DFT results

## AgSbTe2 in P4/mmm
r2SCAN+rVV10 results
λ at the reflectance dip: 400 nm
reflectance at the dip: 31 %

## Ba2YS3 in C2/m
r2SCAN+rVV10 results
volume-normalised absorption cross-section of a small spherical particle in water over 400–700 nm: 2.2 μm²/μm³
volume-normalised absorption cross-section of a small spherical particle in water over 700–1350 nm: 34 μm²/μm³

## CaAgSbTe3 in #11
r2SCAN+rVV10 results
elastic stiffness constant C11: 42.0 GPa
elastic stiffness constant C12: 23.9 GPa
elastic stiffness constant C13: 35.7 GPa
elastic stiffness constant C22: 78.4 GPa
elastic stiffness constant C23: 28.1 GPa
elastic stiffness constant C33: 61.4 GPa

## AgZnNiF6 in #15
r2SCAN+U results
2p-projected electron count per F site in the occupied bands: 5.7
mean energy of the filled fluorine 2p states measured from the valence band edge: -3.45 eV

## C14H17NO3 in #2
r2SCAN+rVV10 results
electron effective mass m*: 5.70 m₀

## U2ScB6C3 in #191
r2SCAN meta-GGA results
cell volume per atom: 11 Å³/atom

## Na2Hg(SO4)2 in #15
r2SCAN meta-GGA results
energy above the hull (EAH): 0.0 meV per atom
cohesive energy: 3.99 eV/atom
mass density: 4.37 g/cm^3
formation energy with SOC: -1.582 eV/atom

## Fe3PtP8 in #10
r2SCAN meta-GGA results
orbital-resolved DOS at EF for Fe 3d (eV⁻¹ per Fe atom): 0.22
orbital-resolved DOS at EF for Pt 5d (eV⁻¹ per Pt atom): 0.12
orbital-resolved DOS at EF for P 3p (eV⁻¹ per P atom): 0.091

## GaCr3N2 in #63
r2SCAN meta-GGA results
remark: metallic, and in good metals electrons carry most of the heat
B/G: 1.36
vl: 7.29 km s⁻¹
transverse wave speed cT: 4.44 km s⁻¹
Debye sound velocity vD: 4.91 km s⁻¹
Debye temperature θD: 661 K
κL,min: 1.8 W/m-K

## ScTaCoRu in #216
r2SCAN meta-GGA results
Re(ε) at 633 nm: 11
imaginary part of the dielectric function at 633 nm: 21

## SrNi2AsP in #107
r2SCAN meta-GGA results
Im ε_inter at ħω = 3 eV: 5.3
Im ε_inter at ħω = 5 eV: 6.8

## C14H10CuN6O4 in #9
r2SCAN+rVV10 results
magnetic moment: 0.0 μB/atom

## HfPt5Sb in #123
r2SCAN meta-GGA results
average Bader volume per Hf atom: 11.3 Å³
average Bader volume per Pt atom: 18.9 Å³
average Bader volume per Sb atom: 17.6 Å³

## Ba2NiReO6 in Fm-3m
r2SCAN+U results
mass density: 7.81 g/cm^3

## CaY2InN in #123
r2SCAN meta-GGA results
minimum Y–N interatomic distance: 2.41 Å
minimum Ca–N interatomic distance: 2.42 Å
minimum Ca–In interatomic distance: 3.41 Å

## FeTh2S5 in #15
r2SCAN meta-GGA results
Neel temperature: 143 K
T_MFA: 217 K
Weiss temperature θW: -197 K
energy span of the magnon dispersion: 32 meV
fastest spin-wave speed: 17 km s⁻¹
smallest spin wave velocity: 8.4 km s⁻¹